Formula	Symmetry	Method	Elastic constant C13 [GPa]	Elastic constant C33 [GPa]	Elastic constant C44 [GPa]	Poisson's ratio (Hill average)	Longitudinal speed of sound in a polycrystal [km/s]	Transverse speed of sound in a polycrystal [km/s]
Mg1 Sc2 Zr1	P4/mmm	GGA-PBEsol	46.76	77.67	52.39	0.274	5.198	2.902
Al1 Ti2 W1	P4/mmm	GGA-PBEsol	108.0	219.2	87.78	0.280	5.674	3.135
BeMg3S2Se2	R3m	GGA-PBEsol	38.44	111.3	13.82	0.351	5.377	2.575
ordered Cd₀.₄Zn₀.₆S₀.₈Se₀.₂	I4̄m2	GGA-PBEsol	59.00	92.44	30.34	0.343	4.596	2.247